Computed values

Calculations on NbRhIrGa [I-4m2, tetragonal] with DFT-r2SCAN yield a maximum ρλ over the transport axes of 47.2 ×10⁻¹⁶ Ω m².

Calculations on LaIrPtGa5 [Imm2, orthorhombic] with DFT-r2SCAN yield a maximum ρλ over the transport axes of 24.9 ×10⁻¹⁶ Ω m².